DFT results

Formula, Case, Method, Remark, Result
freestanding (110)-oriented tetragonal Hf₀.₅Zr₀.₅O₂ (P42/nmc) thin film with a thickness of 6 cation layers, "indices based on a 3.6 × 3.6 × 5.2 Å unit cell, layered Hf/Zr ordering, 1 adsorbed H₂O per face, 26 Å² surface cell", HSE06 on r²SCAN+rVV10 geometries, not checked against measurements; it may have no barrier to the lower form; sensitive to the arrangement of H; only metastable; the k-mesh can miss a band edge, ionisation energy (mean of both faces) 7.49 eV; electron affinity (mean of both faces) 2.20 eV; theoretical band gap (counting any surface states) 5.30 eV
free-standing (001) slab of polar orthorhombic (Pca21) HfO₂ with 6 cation layers, "polar axis c, each side gains 4 H₂O for every 26 Å² cell, face names follow the film's polarization when cut", r²SCAN+rVV10, "not checked against measurements; the film left that phase as it relaxed, and what it became depends on the search; some molecules are loosely bound and turn easily; sensitive to the arrangement of H; the k-mesh can miss a band edge", ionisation energy (polarization's positive face) 5.10 eV; ionisation energy (polarization's negative face) 5.73 eV; electron affinity (polarization's positive face) 1.04 eV; electron affinity (polarization's negative face) 1.66 eV; theoretical band gap (counting any surface states) 4.07 eV
isolated slab of 6 cation layers cleaved from bulk rutile TiO₂ (P42/mnm) along the (110) plane, adsorbate-free (2 × 1) surface unit cell, one-shot HSE06 on r²SCAN+rVV10 orbitals and geometries, this method missed its lab check; the k-mesh can miss a band edge, "ionisation energy (from the bulk band edge, mean of both faces) 8.14 eV"
"substrate-free ZrO₂ film 8 cation layers thick, cut parallel to the (011) plane of the monoclinic P21/c crystal", "adsorbate: O as peroxide, atoms added per face per cell: 1, cell area: 38 Å²", r²SCAN+rVV10, the same calculation in HSE06 missed its lab check; the k-mesh can miss a band edge, "ionisation energy (from the bulk band edge, mean of both faces) 7.25 eV"
self-standing CeO₂(110) film of 8 cationic layers derived from the bulk Fm-3m fluorite structure, 2 HF adsorbed on each surface per 42 Å² cell, one-shot HSE06 on r²SCAN+rVV10 orbitals and geometries, not checked against measurements; sensitive to the arrangement of H; the k-mesh can miss a band edge, ionisation energy (face with the higher vacuum level) 9.13 eV; ionisation energy (face with the lower vacuum level) 7.23 eV
free-standing (001) slab of polar orthorhombic (Pca21) Hf₀.₅Zr₀.₅O₂ with 6 cation layers, "polar axis c, Hf and Zr in alternate planes, 1×2 cell, with 2 × (OH⁻ added on the positive face and H⁺ added on the negative face), doped with 2 Gd for Hf and 1 O vacancy per 53 Å² cell, dopants in the outermost cation layer at the polarization's positive face", one-shot HSE06 on r²SCAN+rVV10 orbitals and geometries, not checked against measurements; includes a lasting rearrangement of the host; sensitive to the arrangement of H; the k-mesh can miss a band edge; 4f levels left out, ionisation energy (polarization's positive face) 7.26 eV; ionisation energy (polarization's negative face) 6.28 eV; electron affinity (polarization's positive face) 2.30 eV; electron affinity (polarization's negative face) 1.32 eV; theoretical band gap (counting any surface states) 4.96 eV
free-standing (110) film of 10 cation layers cut from zinc blende (F-43m) AlN, "bare slab, Miller indices for a 4.4 × 4.4 × 4.4 Å cell", r²SCAN+rVV10, the same calculation in HSE06 missed its lab check; the k-mesh can miss a band edge, "ionisation energy (from the bulk band edge, mean of both faces) 6.43 eV"
"(0001)-cut slab of B4 (wurtzite, P63mc) ZnO with 4 cationic layers and vacuum on both sides", "bare, faces named by its polarization as cut", r²SCAN+rVV10, "not checked against measurements; the film left that phase as it relaxed, and what it became depends on the search; the k-mesh can miss a band edge", ionisation energy (polarization's positive face) 5.30 eV; ionisation energy (polarization's negative face) 5.30 eV; electron affinity (polarization's positive face) 3.66 eV; electron affinity (polarization's negative face) 3.66 eV; theoretical band gap (counting any surface states) 1.64 eV
(100) slab in vacuum with 7 cation layers cleaved from bulk rock-salt MgO (space group Fm-3m), "3×3 cell, bare, doped with 1 Ca for Mg per 79 Å² cell, dopants in the middle layers", r²SCAN+rVV10, not checked against measurements; the k-mesh can miss a band edge, ionisation energy (mean of both faces) 5.47 eV; electron affinity (mean of both faces) 1.21 eV; theoretical band gap (counting any surface states) 4.27 eV
unsupported (0001) slab of corundum-type α-Ga₂O₃ (space group R-3c) containing 6 cation layers, "indexed with a = 5.0 Å, b = 5.0 Å, c = 13.4 Å, coverage of 2 H₂O per 22 Å² on each surface", one-shot HSE06 on r²SCAN+rVV10 orbitals and geometries, not checked against measurements; some molecules are loosely bound and turn easily; sensitive to the arrangement of H; the k-mesh can miss a band edge, ionisation energy (mean of both faces) 8.13 eV; electron affinity (mean of both faces) 3.26 eV; theoretical band gap (counting any surface states) 4.87 eV
"substrate-free HfO₂ film 6 cation layers thick, cut parallel to the (001) plane of the monoclinic P21/c crystal", "2×1 cell, bare, doped with 2 La for Hf and 1 O vacancy per 53 Å² cell, dopants in the outermost cation layer", one-shot HSE06 on r²SCAN+rVV10 orbitals and geometries, not checked against measurements; includes a lasting rearrangement of the host; the k-mesh can miss a band edge, ionisation energy (face near the dopants) 6.35 eV; ionisation energy (far face) 8.16 eV; electron affinity (face near the dopants) 1.27 eV; electron affinity (far face) 3.09 eV; theoretical band gap (counting any surface states) 5.08 eV
a free-standing (001) film of 6 cation layers cut from monoclinic (P21/c) HfO2, "2×1 cell, bare, doped with 1 Ti for Hf per 53 Å² cell, dopants in the middle layers", r²SCAN+rVV10, not checked against measurements; the k-mesh can miss a band edge, ionisation energy (mean of both faces) 7.40 eV; electron affinity (mean of both faces) 4.34 eV; theoretical band gap (counting any surface states) 3.06 eV